Calculated properties

PtRuTa2 [Cmmm, orthorhombic], -1.6% [001] uniaxial strain | MACE-MPA-0 (machine-learned potential) (remark: doubtful) | energy relative to the unstrained cell: 1.800 meV/atom | uniaxial stress, positive in tension: -2.144 GPa
NiCo3Ru3 [I4mm, tetragonal], ε_biax = -1.5% in the (001) plane | r2SCAN (remark: doubtful) | energy relative to the unstrained cell: 3.254 meV/atom | mean in-plane stress, positive in tension: -3.265 GPa
Ga2Hg2Sr [P4/nmm, tetragonal], ε_biax = -1% in the (110) plane | r2SCAN | energy relative to the unstrained cell: 1.782 meV/atom | mean in-plane stress, positive in tension: -1.025 GPa
Al2MgO4 [R3m, rhombohedral], -3.6% [11-20] uniaxial strain | rigid-ion Morse (force field) | energy relative to the unstrained cell: 9.609 meV/atom | uniaxial stress, positive in tension: -9.400 GPa
CdLiRb2F6 [Fm-3m, cubic], ε_biax = -0.5% in the (001) plane | PET-MAD-S 1.6 (machine-learned potential) | energy relative to the unstrained cell: 0.164 meV/atom | mean in-plane stress, positive in tension: -0.328 GPa
AlNb4 [Fmmm, orthorhombic], ε = +1.5% along [001], all other strain components zero | PET-OMAD-S (machine-learned potential) | energy relative to the unstrained cell: 2.383 meV/atom | uniaxial stress, positive in tension: 2.908 GPa
GaZr5HfSb2 [Amm2, orthorhombic], ε_biax = -2% in the (001) plane | PET-OMAD-S (machine-learned potential) | energy relative to the unstrained cell: 9.103 meV/atom | mean in-plane stress, positive in tension: -3.546 GPa
ordered Sn0.4375Ge0.4375Si0.125 [P3m1, trigonal], ε_biax = -3% in the (10-10) plane | PBEsol | energy relative to the unstrained cell: 19.40 meV/atom | mean in-plane stress, positive in tension: -3.654 GPa
Cu4Al [P213], -1% biaxial strain in the (110) plane | PBEsol | energy relative to the unstrained cell: 1.860 meV/atom | mean in-plane stress, positive in tension: -2.340 GPa
Ge6Si5C3 [Cm, monoclinic], ε = +2% along [001], all other strain components zero | SevenNet-0 (machine-learned potential) (remark: doubtful: it relaxed to a cell whose proportions differ from the given one's by over 8%) | energy relative to the unstrained cell: 2.763 meV/atom | uniaxial stress, positive in tension: 2.628 GPa
Sn4CSi3 [Amm2, orthorhombic], ε_biax = +0.5% in the (001) plane | PET-MAD-S 1.6 (machine-learned potential) | energy relative to the unstrained cell: 0.361 meV/atom | mean in-plane stress, positive in tension: 0.475 GPa
HfLaSbO6 [P312, trigonal], ε_biax = +0.5% in the (11-20) plane | SevenNet-0 (machine-learned potential) | energy relative to the unstrained cell: 0.404 meV/atom | mean in-plane stress, positive in tension: 0.878 GPa